Relaxed structures from a DFT study of interstitial H at the Frank partial of interstitial type in C (Fd-3m)

They can include metastable forms and reference structures, such as a clean host or a free molecule. Learned potentials proposed many of the starting structures, and made any amorphous part.

The defect in the dipole's cell (C624H, net moment 1 μB), relaxed in r2SCAN:
625
Lattice="13.1884 -13.3421 0.0001 13.2961 13.3421 0.0001 0 0 10.0687" pbc="T T T"
C 16.673 -8.159 0.005
C 16.701 -6.634 0.031
C 12.282 -6.464 0.007
C 9.332 -6.061 0
C 13.756 -5.967 0.023
C 9.315 -4.498 0.026
C 10.793 -3.913 0.046
C 18.389 2.262 0.022
C 15.322 3.937 0.042
C 12.341 4.426 0.048
C 16.795 4.55 0.019
C 12.348 5.967 0.022
C 13.824 6.474 0.005
C 9.407 6.625 0.031
C 9.433 8.152 0.006
C 18.185 -6.264 0.054
C 18.21 -4.706 0.073
C 13.766 -4.431 0.05
C 19.688 -4.343 0.076
C 15.256 -3.973 0.068
C 19.744 -2.777 0.096
C 15.274 -2.419 0.099
C 10.785 -2.344 0.079
C 16.761 -1.984 0.131
C 7.782 -1.937 0.083
C 12.293 -1.818 0.088
C 12.309 -0.25 0.114
C 13.816 0.256 0.115
H 18.56 1.182 0.065
C 13.83 1.826 0.085
C 9.322 1.922 0.127
C 10.826 2.39 0.097
C 15.34 2.361 0.074
C 6.37 2.74 0.092
C 10.845 3.955 0.067
C 6.424 4.318 0.073
C 7.9 4.686 0.07
C 7.925 6.247 0.054
C 16.774 -0.39 0.211
C 9.33 0.307 0.191
C 7.853 -0.164 0.294
C 18.244 -0.24 0.367
C 5.328 -0.898 1.007
C 20.739 0.91 1.005
C 23.565 -1.251 1.146
C 3.873 -0.719 1.072
C 22.228 -0.707 1.098
C 3.863 0.715 1.094
C 22.206 0.732 1.074
C 2.528 1.26 1.144
C 12.989 -12.576 1.158
C 15.846 -10.585 1.205
C 11.581 -10.528 1.189
C 13.003 -10.009 1.204
C 8.636 -8.687 1.216
C 13.011 -8.495 1.233
C 10.091 -8.064 1.23
C 14.472 -8.017 1.248
C 7.138 -6.288 1.24
C 7.117 -4.737 1.244
C 4.118 -3.128 1.189
C 21.951 -3.117 1.228
C 23.443 -2.753 1.207
C 5.548 -2.383 1.181
C 24.902 1.278 1.152
C 20.55 2.423 1.174
C 4.155 3.113 1.225
C 21.982 3.153 1.187
C 19.002 4.798 1.243
C 18.976 6.34 1.241
C 11.631 8.018 1.248
C 16.013 8.089 1.23
C 13.091 8.503 1.233
C 17.471 8.719 1.217
C 13.095 10.018 1.204
C 14.516 10.542 1.189
C 14.485 12.076 1.151
C 13.102 12.586 1.158
C 17.394 -8.73 1.261
C 18.913 -6.861 1.314
C 10.073 -6.532 1.255
C 14.489 -6.497 1.277
C 15.974 -6.069 1.295
C 11.542 -5.964 1.271
C 20.414 -4.95 1.314
C 15.995 -4.525 1.323
C 11.537 -4.417 1.299
C 17.484 -4.118 1.345
C 8.568 -4.028 1.289
C 13.029 -3.9 1.314
C 8.536 -2.413 1.331
C 13.038 -2.343 1.343
C 10.038 -1.829 1.348
C 16.101 1.848 1.328
C 13.081 2.348 1.339
C 17.594 2.505 1.311
C 13.084 3.904 1.312
C 8.622 4.09 1.338
C 17.539 4.094 1.293
C 14.575 4.432 1.295
C 10.111 4.509 1.32
C 5.698 4.93 1.311
C 14.566 5.98 1.269
C 10.132 6.059 1.294
C 11.616 6.496 1.276
C 16.034 6.562 1.254
C 7.199 6.842 1.314
C 8.714 8.722 1.263
C 17.517 -2.545 1.387
C 14.545 -1.854 1.36
C 14.559 -0.273 1.383
C 10.065 -0.233 1.412
C 16.064 0.223 1.414
C 11.564 0.276 1.382
C 11.57 1.848 1.357
C 7.087 2.093 1.423
C 8.586 2.499 1.376
C 19.027 -2.164 1.451
C 18.981 -0.549 1.689
C 7.121 0.436 1.666
C 5.73 -0.064 2.157
C 20.358 0.052 2.154
C 21.463 -1.048 2.346
C 4.633 1.049 2.342
C 13.665 -12.064 2.42
C 3.353 -2.723 2.434
C 3.246 -1.238 2.362
C 1.855 -0.75 2.397
C 24.243 -0.748 2.406
C 1.849 0.757 2.405
C 24.234 0.762 2.397
C 22.841 1.253 2.362
C 22.745 2.742 2.433
C 12.427 12.074 2.42
C 13.707 -10.527 2.457
C 10.86 -10.032 2.453
C 15.152 -10.048 2.47
C 15.19 -8.55 2.502
C 10.835 -8.527 2.482
C 16.674 -8.159 2.523
C 12.284 -7.988 2.497
C 7.87 -6.73 2.498
C 16.701 -6.634 2.549
C 12.283 -6.462 2.524
C 9.33 -6.066 2.518
C 13.759 -5.964 2.54
C 9.313 -4.501 2.544
C 6.381 -4.309 2.49
C 6.321 -2.754 2.477
C 21.243 -2.526 2.482
C 4.863 2.518 2.477
C 19.786 2.788 2.471
C 19.733 4.351 2.487
C 16.796 4.545 2.543
C 21.189 5.075 2.483
C 12.348 5.967 2.539
C 16.777 6.102 2.519
C 13.824 6.473 2.523
C 9.407 6.624 2.549
C 18.241 6.77 2.499
C 13.819 7.999 2.497
C 9.433 8.152 2.524
C 18.216 8.302 2.484
C 15.267 8.546 2.482
C 10.914 8.551 2.502
C 15.237 10.049 2.454
C 10.948 10.052 2.471
C 12.39 10.535 2.458
C 18.185 -6.265 2.573
C 18.211 -4.708 2.593
C 13.77 -4.425 2.568
C 19.69 -4.347 2.6
C 15.264 -3.962 2.587
C 10.792 -3.914 2.563
C 19.745 -2.784 2.624
C 15.286 -2.397 2.618
C 10.784 -2.345 2.597
C 7.782 -1.937 2.6
C 12.292 -1.818 2.605
C 12.307 -0.25 2.631
C 13.814 0.255 2.63
C 13.83 1.824 2.6
C 9.322 1.922 2.644
C 18.344 1.99 2.568
C 10.826 2.389 2.614
C 15.343 2.356 2.586
C 6.37 2.74 2.61
C 15.324 3.933 2.558
C 10.845 3.954 2.584
C 6.424 4.318 2.591
C 12.341 4.426 2.566
C 7.9 4.686 2.588
C 7.925 6.247 2.572
C 16.786 -1.942 2.65
C 16.784 -0.317 2.714
C 9.33 0.307 2.708
C 7.852 -0.164 2.811
C 18.259 0.116 2.816
C 5.328 -0.898 3.524
C 20.761 0.908 3.527
C 3.873 -0.719 3.59
C 22.231 -0.708 3.615
C 3.863 0.716 3.611
C 22.217 0.729 3.591
C 12.989 -12.576 3.675
C 15.846 -10.585 3.722
C 11.581 -10.528 3.706
C 13.004 -10.008 3.721
C 8.634 -8.692 3.733
C 13.012 -8.494 3.75
C 10.09 -8.065 3.747
C 4.118 -3.128 3.706
C 21.95 -3.115 3.746
C 23.443 -2.753 3.725
C 5.548 -2.383 3.699
C 23.566 -1.253 3.663
C 2.528 1.26 3.661
C 24.902 1.278 3.669
C 20.553 2.404 3.694
C 4.155 3.113 3.742
C 21.982 3.149 3.705
C 16.013 8.089 3.747
C 13.09 8.503 3.75
C 17.471 8.719 3.734
C 13.095 10.018 3.721
C 14.515 10.542 3.706
C 14.484 12.077 3.668
C 13.102 12.586 3.675
C 17.394 -8.73 3.779
C 14.473 -8.015 3.766
C 18.913 -6.861 3.832
C 10.072 -6.533 3.772
C 14.491 -6.494 3.794
C 7.136 -6.294 3.756
C 15.976 -6.064 3.812
C 11.543 -5.963 3.788
C 20.413 -4.95 3.833
C 7.117 -4.74 3.76
C 15.999 -4.516 3.84
C 11.538 -4.416 3.816
C 8.567 -4.03 3.806
C 13.03 -3.897 3.832
C 8.536 -2.414 3.848
C 17.582 2.435 3.831
C 13.084 3.903 3.828
C 17.545 4.062 3.799
C 14.575 4.429 3.812
C 10.111 4.509 3.837
C 18.995 4.775 3.757
C 5.698 4.93 3.828
C 14.566 5.978 3.786
C 10.132 6.059 3.811
C 18.975 6.33 3.755
C 11.616 6.495 3.793
C 16.034 6.561 3.771
C 7.199 6.842 3.833
C 11.631 8.018 3.766
C 8.714 8.723 3.781
C 17.488 -4.104 3.86
C 17.524 -2.512 3.899
C 13.039 -2.342 3.86
C 19.022 -2.114 3.948
C 10.037 -1.829 3.865
C 14.547 -1.847 3.877
C 14.556 -0.271 3.9
C 10.064 -0.233 3.929
C 16.053 0.236 3.931
C 11.563 0.276 3.899
C 11.57 1.848 3.873
C 16.085 1.841 3.856
C 7.087 2.093 3.94
C 13.081 2.347 3.856
C 8.586 2.498 3.893
C 8.622 4.09 3.856
C 18.983 -0.444 4.191
C 7.121 0.436 4.183
C 5.73 -0.064 4.674
C 20.365 0.071 4.678
C 13.665 -12.064 4.937
C 3.246 -1.238 4.879
C 21.462 -1.043 4.864
C 1.855 -0.75 4.914
C 24.243 -0.748 4.924
C 1.848 0.758 4.922
C 24.236 0.762 4.915
C 4.633 1.049 4.859
C 22.845 1.252 4.882
C 12.427 12.074 4.938
C 13.708 -10.527 4.974
C 10.861 -10.032 4.97
C 15.152 -10.047 4.987
C 10.835 -8.527 4.999
C 15.191 -8.549 5.019
C 16.674 -8.157 5.04
C 12.284 -7.987 5.014
C 7.869 -6.732 5.014
C 12.283 -6.462 5.041
C 9.33 -6.067 5.034
C 6.38 -4.31 5.006
C 6.321 -2.754 4.994
C 3.352 -2.723 4.951
C 21.241 -2.518 4.999
C 4.863 2.518 4.995
C 22.746 2.741 4.951
C 19.784 2.78 4.99
C 19.73 4.342 5.003
C 21.188 5.072 4.999
C 16.779 6.096 5.031
C 13.823 6.473 5.039
C 18.241 6.765 5.013
C 13.819 7.999 5.013
C 9.433 8.153 5.041
C 18.216 8.3 4.999
C 15.267 8.548 4.998
C 10.913 8.552 5.02
C 15.237 10.049 4.97
C 10.948 10.052 4.989
C 12.39 10.535 4.975
C 16.702 -6.632 5.066
C 18.186 -6.261 5.089
C 13.76 -5.962 5.057
C 18.21 -4.699 5.108
C 9.313 -4.501 5.06
C 13.771 -4.422 5.085
C 19.686 -4.333 5.111
C 15.267 -3.957 5.103
C 10.792 -3.914 5.08
C 19.737 -2.752 5.134
C 15.289 -2.39 5.135
C 10.784 -2.345 5.114
C 7.782 -1.938 5.117
C 12.293 -1.817 5.122
C 12.307 -0.25 5.149
C 13.813 0.256 5.149
C 13.827 1.825 5.12
C 18.332 1.969 5.107
C 10.826 2.389 5.132
C 15.336 2.356 5.109
C 6.37 2.74 5.127
C 15.322 3.93 5.076
C 10.845 3.954 5.101
C 6.424 4.318 5.108
C 12.34 4.426 5.083
C 16.799 4.529 5.054
C 7.901 4.685 5.105
C 12.348 5.967 5.056
C 7.925 6.247 5.089
C 9.406 6.625 5.066
C 16.79 -1.928 5.166
C 16.782 -0.305 5.231
C 9.33 0.307 5.226
C 9.323 1.922 5.162
C 7.853 -0.164 5.329
C 18.253 0.159 5.338
C 5.328 -0.898 6.041
C 20.763 0.913 6.048
C 3.873 -0.719 6.106
C 22.229 -0.706 6.134
C 3.863 0.716 6.129
C 22.218 0.731 6.111
C 12.989 -12.576 6.193
C 15.846 -10.585 6.239
C 11.581 -10.528 6.223
C 13.004 -10.008 6.238
C 8.635 -8.691 6.249
C 4.118 -3.128 6.222
C 23.442 -2.753 6.241
C 5.548 -2.383 6.215
C 23.565 -1.252 6.181
C 2.528 1.26 6.178
C 24.902 1.278 6.187
C 20.555 2.409 6.213
C 21.983 3.15 6.222
C 17.471 8.719 6.249
C 13.095 10.018 6.239
C 14.515 10.542 6.223
C 14.484 12.077 6.186
C 13.102 12.586 6.193
C 17.394 -8.73 6.295
C 13.012 -8.494 6.267
C 10.091 -8.065 6.263
C 14.473 -8.015 6.282
C 18.913 -6.86 6.348
C 10.073 -6.533 6.288
C 14.491 -6.494 6.31
C 7.136 -6.294 6.272
C 15.977 -6.063 6.328
C 11.543 -5.963 6.305
C 20.412 -4.946 6.346
C 7.117 -4.74 6.276
C 11.538 -4.416 6.333
C 8.567 -4.03 6.322
C 13.031 -3.897 6.348
C 21.948 -3.113 6.262
C 4.155 3.113 6.259
C 13.083 3.904 6.346
C 17.544 4.068 6.314
C 14.574 4.43 6.329
C 18.995 4.777 6.272
C 5.698 4.93 6.345
C 14.565 5.979 6.302
C 10.132 6.059 6.328
C 18.975 6.331 6.27
C 11.616 6.496 6.31
C 16.033 6.563 6.283
C 7.198 6.844 6.347
C 11.631 8.018 6.283
C 16.013 8.089 6.26
C 13.09 8.503 6.267
C 8.713 8.725 6.297
C 15.999 -4.514 6.355
C 17.489 -4.101 6.374
C 17.525 -2.508 6.413
C 8.536 -2.413 6.365
C 13.039 -2.341 6.376
C 10.037 -1.829 6.382
C 14.548 -1.846 6.394
C 14.556 -0.27 6.419
C 10.065 -0.233 6.447
C 11.564 0.276 6.417
C 11.57 1.848 6.392
C 16.083 1.844 6.381
C 13.08 2.347 6.375
C 17.579 2.443 6.356
C 8.586 2.498 6.41
C 8.622 4.09 6.373
C 10.111 4.509 6.354
C 19.022 -2.107 6.462
C 16.052 0.238 6.451
C 7.087 2.093 6.457
C 18.98 -0.434 6.716
C 7.121 0.436 6.7
C 5.73 -0.064 7.191
C 20.36 0.078 7.2
C 3.246 -1.238 7.396
C 21.458 -1.042 7.383
C 1.855 -0.75 7.431
C 24.242 -0.747 7.441
C 1.849 0.757 7.439
C 24.234 0.762 7.434
C 4.633 1.049 7.377
C 22.843 1.253 7.402
C 13.665 -12.064 7.455
C 13.708 -10.527 7.491
C 10.862 -10.032 7.487
C 15.152 -10.048 7.504
C 10.836 -8.527 7.516
C 15.19 -8.55 7.536
C 12.284 -7.987 7.531
C 7.871 -6.729 7.53
C 6.38 -4.308 7.522
C 6.321 -2.753 7.511
C 3.353 -2.723 7.468
C 21.241 -2.521 7.515
C 4.863 2.518 7.512
C 22.747 2.743 7.468
C 19.788 2.794 7.506
C 19.734 4.355 7.518
C 21.19 5.077 7.514
C 16.775 6.106 7.541
C 18.24 6.772 7.526
C 13.819 7.999 7.53
C 18.216 8.303 7.514
C 15.267 8.547 7.515
C 10.913 8.552 7.536
C 15.237 10.049 7.487
C 10.948 10.053 7.505
C 12.39 10.536 7.492
C 12.426 12.074 7.455
C 16.674 -8.158 7.556
C 16.702 -6.633 7.582
C 12.283 -6.462 7.558
C 18.185 -6.263 7.605
C 9.331 -6.065 7.551
C 13.76 -5.963 7.574
C 18.21 -4.703 7.622
C 9.314 -4.5 7.577
C 13.771 -4.424 7.602
C 19.687 -4.339 7.622
C 15.266 -3.959 7.619
C 10.793 -3.914 7.597
C 19.739 -2.767 7.644
C 10.785 -2.344 7.63
C 7.782 -1.937 7.634
C 12.293 -1.817 7.64
C 13.829 1.826 7.64
C 18.336 2.009 7.628
C 10.826 2.39 7.649
C 15.34 2.359 7.63
C 6.37 2.74 7.644
C 15.322 3.937 7.592
C 10.845 3.954 7.618
C 6.424 4.318 7.624
C 12.34 4.426 7.6
C 16.794 4.554 7.562
C 7.9 4.686 7.622
C 12.348 5.967 7.573
C 7.925 6.248 7.605
C 13.824 6.474 7.556
C 9.406 6.625 7.582
C 9.432 8.153 7.558
C 15.288 -2.394 7.651
C 16.788 -1.936 7.682
C 12.308 -0.25 7.667
C 9.33 0.307 7.743
C 13.816 0.256 7.668
C 9.322 1.922 7.679
C 16.782 -0.312 7.751
C 7.853 -0.164 7.846
C 18.243 0.136 7.873
C 5.328 -0.898 8.558
C 3.873 -0.719 8.624
C 3.863 0.715 8.646
C 22.21 0.733 8.631
C 20.749 0.916 8.571
C 12.989 -12.576 8.71
C 11.581 -10.528 8.741
C 4.118 -3.128 8.74
C 5.548 -2.383 8.732
C 23.563 -1.251 8.698
C 22.226 -0.705 8.651
C 2.528 1.26 8.695
C 24.902 1.278 8.704
C 20.559 2.428 8.731
C 21.985 3.155 8.737
C 14.516 10.542 8.741
C 14.485 12.076 8.703
C 13.102 12.586 8.71
C 15.846 -10.585 8.757
C 13.003 -10.008 8.755
C 8.638 -8.685 8.766
C 17.394 -8.73 8.813
C 13.011 -8.495 8.784
C 10.091 -8.063 8.78
C 14.472 -8.016 8.799
C 10.073 -6.531 8.805
C 14.49 -6.496 8.827
C 7.138 -6.287 8.788
C 15.975 -6.067 8.845
C 11.542 -5.963 8.822
C 7.117 -4.737 8.793
C 11.538 -4.416 8.85
C 8.568 -4.028 8.84
C 21.949 -3.115 8.779
C 23.442 -2.752 8.758
C 17.586 2.537 8.85
C 4.155 3.113 8.776
C 17.534 4.107 8.812
C 14.574 4.432 8.846
C 19.001 4.802 8.785
C 14.565 5.98 8.82
C 10.132 6.059 8.845
C 18.976 6.343 8.784
C 11.616 6.496 8.827
C 16.034 6.563 8.802
C 11.631 8.019 8.8
C 16.013 8.089 8.779
C 13.091 8.503 8.784
C 8.713 8.724 8.814
C 17.471 8.719 8.767
C 13.095 10.018 8.756
C 18.913 -6.86 8.865
C 20.413 -4.948 8.862
C 15.996 -4.522 8.872
C 17.487 -4.112 8.889
C 13.029 -3.899 8.865
C 17.522 -2.53 8.926
C 8.537 -2.413 8.882
C 13.038 -2.342 8.893
C 14.547 -1.853 8.911
C 10.038 -1.829 8.899
C 14.562 -0.272 8.939
C 11.564 0.276 8.934
C 11.57 1.848 8.909
C 16.099 1.858 8.904
C 13.08 2.348 8.892
C 8.586 2.499 8.927
C 13.083 3.904 8.863
C 8.622 4.09 8.89
C 10.111 4.509 8.871
C 5.698 4.93 8.862
C 7.198 6.844 8.864
C 19.038 -2.148 8.959
C 10.065 -0.233 8.964
C 16.07 0.228 8.975
C 7.087 2.093 8.974
C 18.99 -0.536 9.234
C 7.121 0.436 9.217
C 5.73 -0.064 9.708
C 20.352 0.062 9.716
C 3.246 -1.238 9.913
C 21.46 -1.046 9.901
C 1.855 -0.75 9.948
C 4.633 1.049 9.894
C 22.841 1.254 9.917
C 13.665 -12.064 9.971
C 13.707 -10.527 10.009
C 10.86 -10.032 10.005
C 15.152 -10.048 10.021
C 10.835 -8.527 10.034
C 12.283 -7.988 10.048
C 7.876 -6.719 10.048
C 6.381 -4.308 10.04
C 6.322 -2.753 10.028
C 3.353 -2.723 9.985
C 21.243 -2.525 10.034
C 24.242 -0.747 9.958
C 1.849 0.757 9.956
C 24.233 0.762 9.951
C 4.863 2.518 10.029
C 22.745 2.743 9.985
C 19.806 2.883 10.018
C 19.76 4.399 10.035
C 21.196 5.095 10.033
C 18.242 6.771 10.047
C 13.819 8 10.048
C 18.216 8.303 10.034
C 15.267 8.546 10.033
C 15.237 10.048 10.005
C 10.948 10.052 10.023
C 12.39 10.535 10.009
C 12.427 12.074 9.972
C 15.19 -8.55 10.053
C 16.777 6.104 10.066
C 10.913 8.552 10.054
